DFT results

(2×1)-reconstructed Si0.5Ge0.5(100) with each dimer atom capped by one H, reaction Si-H* + MoCl5 → Si-MoCl4* + HCl, 1.22 nm² cell, gas at 10 Pa
functional: transition-state theory on optB88-vdW//r2SCAN+rVV10
remark: r2SCAN+rVV10 missed its lab check on sticking probabilities; one random arrangement of the alloy; with estimated vibrations
common logarithm of the net per-site reaction rate in s⁻¹ at 150 °C, competition from other reactions ignored: 1.5
common logarithm of the net per-site reaction rate in s⁻¹ at 250 °C, competition from other reactions ignored: 1.2
common logarithm of the net per-site reaction rate in s⁻¹ at 350 °C, competition from other reactions ignored: 1.0
common logarithm of the net per-site reaction rate in s⁻¹ at 450 °C, competition from other reactions ignored: 0.9